Simulation summary

* 4H-carborundum, C_Si–Hᵢ center, 4H polytype, charge -1, Cs symmetry, atom: the defect's C, with 1 H and 3 C as neighbours: r²SCAN on-site IFC along the stiffest principal axis (rest of the lattice fixed) 40.7 eV/Å², second-largest eigenvalue of the single-atom Hessian (all other atoms frozen) 22.5 eV/Å², smallest eigenvalue of the on-site force-constant matrix with all other atoms held fixed 22.3 eV/Å²
* hafnium(IV) oxide (Pca2₁), Al_Hf–Si_Hf center, charge -3, C1 symmetry, atom: the defect's Si, with 3 O and 1 Hf as neighbours: r²SCAN on-site IFC along the stiffest principal axis (rest of the lattice fixed) 30.5 eV/Å², second-largest eigenvalue of the single-atom Hessian (all other atoms frozen) 25.5 eV/Å², smallest eigenvalue of the on-site force-constant matrix with all other atoms held fixed 18.7 eV/Å²
* diamond cubic elemental silicon (Fd3̄m), N_Si–Oᵢ center, charge -1, C1 symmetry, atom: the defect's O, with 2 Si as neighbours: r²SCAN on-site IFC along the stiffest principal axis (rest of the lattice fixed) 55.4 eV/Å², second-largest eigenvalue of the single-atom Hessian (all other atoms frozen) 5.44 eV/Å², smallest eigenvalue of the on-site force-constant matrix with all other atoms held fixed 2.13 eV/Å²
* alpha-quartz SiO2 (P3221), P on Si's site next to interstitial H, charge 0, C1 symmetry, atom: the defect's H, with 1 P as neighbours: r²SCAN on-site IFC along the stiffest principal axis (rest of the lattice fixed) 21.5 eV/Å², second-largest eigenvalue of the single-atom Hessian (all other atoms frozen) 7.24 eV/Å², smallest eigenvalue of the on-site force-constant matrix with all other atoms held fixed 5.35 eV/Å², harmonic zero-point energy difference (H minus D) 89 meV